Calculated properties

Q: What does PET-OMat-S (machine-learned potential) give for CoIrCuZn [F-43m] (remark: without LO-TO splitting)?
A: The highest Γ-point phonon frequency is 213 cm^-1.